Calculated properties

When the reaction Al(CF3COO)3* + 3 H* (on O) → Al vacancy holding 3 H + Al(CF3COO)3(g) at a top Al atom (originally bonded to 3 O) on bare α-Al2O3(0001) (1.37 nm² cell) is calculated with HSE06-D3(BJ)//r2SCAN+rVV10 (remark: not checked against measurements; a state may be metastable), the desorption energy of the etch product is 6.03 eV.

We ran r2SCAN+rVV10 on the reaction Hf(CH3)2* + 2 Cl* → Hf vacancy + HfCl2(CH3)2(g) at a top Hf atom (originally bonded to 4 O and 3 Cl) on m-HfO2(-111) chlorinated to 9.2 Cl per nm² (1.31 nm^2 surface supercell) (remark: not checked against measurements; includes the strain of a crowded layer; may include a rearrangement of the surface) and found that its desorption energy of the etch product is 1.71 eV.

We ran r2SCAN+rVV10 on the reaction Hf(C2H5)2* + 2 F* → Hf vacancy + HfF2(C2H5)2(g) at a top Hf atom (originally bonded to 6 F) on HfF4(100) (1.52 nm² cell) (remark: not checked against measurements) and found that its desorption energy of the etch product is 3.41 eV.

We ran rev-vdW-DF2//r2SCAN+rVV10 on the reaction Al(TMEDA)* + 3 F* → Al vacancy + AlF3(TMEDA)(g) (TMEDA = tetramethylethylenediamine) at a top Al atom (originally bonded to 5 F) on α-AlF3(01-12) at its fivefold site (1.92 nm² cell) (remark: not checked against measurements) and found that its desorption energy of the etch product is 5.12 eV.

When the reaction Zr(Me2amd)* + 3 F* → ZrF3(Me2amd)(g) (Me2amd = N,N'-dimethylacetamidinate) at the added Zr atom (originally bonded to 6 F) on β-ZrF4(100) with one added ZrF4 unit (1.54 nm² cell) is calculated with ωB97M-V//r2SCAN+rVV10 (remark: not checked against measurements), the desorption energy of the etch product is 2.83 eV.

When the reaction Zn(acac)* + F* → Zn vacancy + ZnF(acac)(g) at a top Zn atom (originally bonded to 4 F and 1 O) on F-terminated wurtzite ZnO(10-10) with 11.9 F/nm² (1.34 nm^2 surface supercell) is calculated with RPBE//r2SCAN+rVV10 (remark: not checked against measurements; the surface is metastable, as it has a lower form), the desorption energy of the etch product is 0.34 eV.